First-principles data

Formula	Symmetry	Case	Theory	PBEsol energy relative to the mixture of competing phases [meV atom⁻¹]
Lu4 Pd3	I4/mmm, no. 139	compare: mixture	PBEsol against the same mixture	41
Ac3 Au2 Si2	Immm, no. 71	compare: mixture	PBEsol against the same mixture	20
C4 Ga2 Ta2 Ti3	R3̄m, no. 166	compare: mixture	PBEsol against the same mixture	21
potassium dihydrogen vanadate (KVO₂(OH)₂)	P2₁2₁2₁, no. 19	compare: mixture	PBEsol against the same mixture	26
scandium aluminate perovskite	Pnma, no. 62	compare: mixture	PBEsol against the same mixture	13
N8 Ti7	Fm3̄m, no. 225	compare: mixture	PBEsol against the same mixture	17
Ga1 Ge3 Hf5	P6₃/mcm, no. 193	compare: mixture	PBEsol against the same mixture	34
Ni4 Pr3 Sr1	P2₁/m, no. 11	compare: mixture	PBEsol against the same mixture relaxed again	49
BaAl3	Cmcm	compare: mixture	PBEsol against the same mixture	34
Al2 O5 Sr2	Ima2, no. 46	compare: mixture	PBEsol against the same mixture	24
In3 Pt2	P3̄m1, no. 164	compare: mixture	PBEsol against the same mixture	-6
MgO2	Pa-3	compare: mixture	PBEsol against the same mixture	93